Computed values

HSE06 run on 2H-AlN, vacancy on the Al sublattice neighboring O substituting for N (V(Al)–O(N)), charge +1, spin 3/2, about Cs symmetry, nucleus: Al with 4 N at 1.87 to 1.89 Å, 1.89 Å from the atom with the most spin, mean of 2 alike (remark: a state with opposed spins is lower; the ground state is unsure; the isotropic part lacks core polarization) finished: smallest-magnitude principal value of the ²⁷Al hyperfine tensor = -9.21 MHz, ²⁷Al principal hyperfine constant Aii (middle in magnitude) = -9.93 MHz, principal ²⁷Al hyperfine coupling of largest magnitude = -10.3 MHz
DD-r2SCAN + one-dimensional multiphonon theory with HSE06 coupling run on 4H-SiC, Re substituting for Si (Re(Si)), on the quasi-cubic site of Si, net spin 1 μB at charge +2 and 2 μB at charge +1 (remark: such values missed their lab check badly, and real capture can be far faster) finished: direct non-radiative multiphonon capture cross-section for holes at 300 K, defect initially in charge state +1 = 8.2e-19 cm²
RPBE-D3//r2SCAN+rVV10 run on NH3 adsorbed on the fluorinated wurtzite ZnO(10-10) surface with a surface F density of 11.9 nm⁻², coverage 0.75 per nm², intact (remark: not checked against measurements; the surface is metastable, as it has a lower form; a bond of the surface opens) finished: adsorption energy (negative if bound) = -1.29 eV
ωB97M(2)//PBE0-D3(BJ) run on gas-phase reaction InCl2(OtBu) → InCl2(OH) + Me2C=CH2 (remark: not checked against measurements) finished: HTS − H_reactants at 298 K, single step = 231.2 kJ/mol